crystal & space group & system & experiment & theory & remark & result \\
\hline
β-trigermanium tetranitride & P6₃/m & neutral Fᵢ defect, 28-atom simulation cell & - & r²SCAN+D3(BJ) & - & net spin moment of the cell 1 μB; largest spin moment on one atom 0.259 μB \\
Pb₃SnSeTe₃ & P4/mmm & - & - & DFT-PBE & - & energy of formation -0.40 eV/atom \\
GeSnO₄ & Pmmm & - & - & rigid-ion Morse (force field) & - & shear modulus (Hill average) 130.1 GPa; Young's modulus (Hill average) 331.4 GPa \\
InGa₅As₆ & P31m & neutral In_Ga defect (site 2 of 2), 36-atom simulation cell & - & r²SCAN+D3(BJ) & - & calculated widest gap near the Fermi level 0.713 eV; calculated gap between filled and empty levels 0.713 eV \\
VSn2 & Fddd & - & - & AM05 & - & density of states within about 0.4 eV of the Fermi level 0.714 states/eV per atom \\
CoNiSi & F-43m & (110) surface, 5.7 Å film & - & DFT-PBEsol & - & density of states within about 0.2 eV of the Fermi level 1.472 states/eV per atom; spin polarisation near the Fermi level -60.11 %; largest spin moment on one atom 1.534 μB \\
MoPt₂ (010) & Immm & slab thickness = 5.9 Å & - & DFT-PBE & doubtful: it includes the strain energy of another functional's geometry & surface energy 2.82 J/m2 \\
PbSnSeTe & R3m & - & - & DFT-PBEsol & - & energy of formation -0.41 eV/atom \\
rutile chromium(IV) oxide (001) & P4₂/mnm & slab thickness = 5.8 Å & - & DFT-PBEsol & - & electron affinity 5.60 eV \\
Ti₂VW₃N₆ & Imm2 & - & - & LAK & - & calculated band gap 0.00 eV \\
Zr₂CN (112̄0) & R3̄m & slab thickness = 9.8 Å & - & MACE-MPA-0 (machine-learned potential) & - & surface energy 2.81 J/m2 \\
Bi5SbTe9 & Cm & sheet, 2 layers & - & SevenNet-l3i5+D3(BJ) (machine-learned potential) & - & cleavage energy 0.45 J/m2 \\
yttrium monochloride & R3̄m & two-dimensional (2D) nanosheet, 3L & - & r²SCAN+D3(BJ) & - & density of states within about 0.2 eV of the Fermi level 1.799 states/eV per atom \\
CdZn2Te3 & P3m1 & neutral Cd vacancy, 24-atom cell & - & DFT-r2SCAN & doubtful: the moment doesn't fit the electron count, so bands are partly filled on this k-mesh & net spin moment of the cell 0.778 μB; largest spin moment on one atom 0.074 μB \\
gold & - & (311)-oriented slab, around 12 angstroms thick, outermost gold swapped out for aluminum & - & DFT-PBE & - & density of states within about 0.2 eV of the Fermi level 0.344 states/eV per atom \\
Sb₆STe₈ & C2/m & two-dimensional (2D) nanosheet, 1L nanosheet & - & PET-OMat-S+D3(BJ) (machine-learned potential) & - & cleavage energy 0.38 J/m2 \\
Ca₂TiGeN₄ & I4̄ & - & - & DFT-PBEsol & - & highest zone-centre vibration of the computed cell 787.1 cm⁻¹; energy of mixing from CaGeN2 and CaTiN2 in the I-42d structure 35.04 meV/atom; hole mass (harmonic mean over directions) 1.973 m_e \\
yttrium platinum antimonide (110) & F4̄3m & slab thickness = 6.9 Å & - & PET-MAD-S 1.6 (machine-learned potential) & - & surface energy 1.19 J/m2 \\
rutile-type silicon(IV) oxide (110) & - & slab thickness = 14.8 Å & SiO2 (amorphous): ionisation energy = 9.4 eV & PBE+D3(BJ) & - & ionization energy 8.02 eV \\
Cu3Au-type MnNi₃ (111) & - & slab thickness = 4.1 Å & - & DFT (LDA) & - & net moment 1.40 μB/atom \\
CoFe & Cmmm & - & CoFe (Pm-3m): ordered moment = 2.9 μB (for Fe, ordered alloy, neutron diffraction and magnetometer) & RPBE & - & density of states within about 0.2 eV of the Fermi level 0.790 states/eV per atom; mean Fermi velocity 3.895 10⁵ m/s; spin polarisation near the Fermi level -63.19 %; largest spin moment on one atom 2.628 μB \\
carbon (101̄1) & R3̄ & 7.1 Å film with H-terminated surfaces & - & DFT-PBE & - & electron affinity 0.42 eV \\
Ni₂AsBi (112̄0) & P6̄m2 & slab thickness = 5.7 Å & - & PET-OMat-S (machine-learned potential) & - & surface energy 0.78 J/m2 \\
Ca2CuO2Br2 & - & neutral Br vacancy in a sheet, 28-atom cell, from the pure elements & - & DFT-r2SCAN & doubtful & defect formation energy 2.78 eV \\
Ag & Fm-3m & (111) surface, 7.2 Å film & work function = 4.5 eV (single crystal, (111) face, 298 K, UPS secondary electron cutoff) & SCAN & - & work function 4.52 eV \\
BeZn₃S₄ & R3m & neutral V_Zn defect (site 2 of 3), 32-atom supercell, elemental reference states & - & rSCAN & doubtful: it includes the strain energy of another functional's geometry & defect formation energy 4.45 eV \\
Ge11Si3 & P1 & neutral Ge vacancy (site 1 of 11), 42-atom cell, Si-rich & - & DFT-PBE & doubtful: it includes the strain energy of another functional's geometry & defect formation energy 2.56 eV \\
ScInGe₂O₇ & C2 & - & - & DFT-r2SCAN & - & calculated band gap 3.35 eV \\
Ba2Te3 & I41md & (110) surface, 7.0 Å film & - & WC & - & electron affinity 3.50 eV \\
ZrTaC₂ (110) & P4/mmm & slab thickness = 6.8 Å & - & DFT-PBEsol & - & surface energy 1.67 J/m2 \\
InS & R3m & sheet, 4 layers & - & LAK & doubtful & electron affinity 4.45 eV \\
HfTiC (010) & Cmmm & slab thickness = 3.8 Å & - & PET-OMat-S (machine-learned potential) & - & surface energy 2.17 J/m2 \\